Q: What does DFT-PBEsol give for MnPd (C2/m)?
A: The lattice constant a is 4.584 Å, the lattice constant b is 2.903 Å, the lattice constant c is 4.429 Å, the density is 9.547 g/cm³, the mean distance to the nearest neighbour is 2.648 Å and the β of the conventional cell is 107.7 °.

Task: estimate the DFT-r2SCAN result for Ti3Zn (Pm-3m, #221) (in the unit cell of Ti3Ag).
Answer: density of states at the Fermi level 1.147 states/eV per atom and mean Fermi velocity 1.878 10⁵ m/s